Computed values

Calculations on the reaction Ru(tmm)* → Ru* + tmm* on Ru(10-11) (tmm: trimethylenemethane) with rev-vdW-DF2 (remark: this method puts whole depositions too far uphill) yield a ΔE of reaction with adsorbates at infinite separation of -0.08 eV. Calculations on the reaction Mo(PhEt)2 → Mo(PhEt)* + PhEt* (Mo(PhEt)2 = bis(ethylbenzene)molybdenum) at a full inhibitor layer of acetylacetone (enol) (bound by Hacac → C5H7O2* + ½ H2; 3.3 per nm²), less one molecule per cell, on bare (110) face of molybdenum (supercell area of 1.54 nm²) with optB88-vdW//r2SCAN+rVV10 (remark: not checked against measurements; a spectator ligand has slipped on or left its metal; other bonds change too) yield an energy of the adsorbed products relative to the separated reactants of -0.98 eV. With HSE06-D3(BJ)//r2SCAN+rVV10, we obtain for the reaction H* + H* → H2(g) (recombinative desorption) at the two atoms of one dimer (Si-H and Si-H) on Si(001)-(2×1)-H surface, one Sn atom located just below the surface reaction site (surface supercell of 2.36 nm²) (remark: not checked against measurements) a ΔE_rxn (separated products) of 2.13 eV, a ΔE_rxn (adsorbed products, before desorption) of 2.05 eV and a desorption energy of the volatile product of 0.08 eV. Calculations on the reaction Rh(MeCp)(chd)* + O* → Rh(cyclo[C(CH2)CHCHCHCH])(chd)* + OH* on Rh(111) (chd: 1,3-cyclohexadiene) with optB88-vdW//rev-vdW-DF2 (remark: this method puts whole depositions too far uphill) yield a ΔE of reaction with adsorbates at infinite separation of -1.91 eV. Calculations on the reaction O-H* + O-AlMe(OiPr)* → (O)2Al(OiPr)* + CH4 (later ligand exchange; following O-H* + AlMe2(OiPr) → O-AlMe(OiPr)* + CH4; the grafted Al is bonded to one O and one OH of the surface) on amorphous SiO2 with 4.1 OH/nm² (surface supercell of 1.45 nm²) with rev-vdW-DF2//r2SCAN+rVV10 (remark: not checked against measurements; one patch of a glass that a learned potential made) yield a ΔE_rxn (separated products) of -0.03 eV and a reaction energy including product desorption, at the best site found of -0.14 eV. With RPBE//rev-vdW-DF2, we obtain for the reaction SiClI* → SiI* + Cl* on Si-terminated C49-TiSi2(021) (axes a < c < b) (remark: not checked against measurements) a ΔE of reaction with adsorbates at infinite separation of -0.61 eV.